With r²SCAN+rVV10, we obtain for a surface F atom (bonded to Al, and to Hf of the adsorbate; 0.5 Å below the adsorbate-free surface's top heavy atom; one of 2 alike) beside reacted HfCl4 (split into Cl3Hf (on F and O) and Cl (on Al)) on Al2O3 (amorphous, 7.2 surface F per nm²) (at a coverage of 0.90/nm²) (remark: one small patch, and a learned potential made the glass; the surface is metastable, as it has a lower form; other products may be lower) a bond length F-Al of 1.73 Å and a bond length F-Hf (to the adsorbate) of 2.26 Å.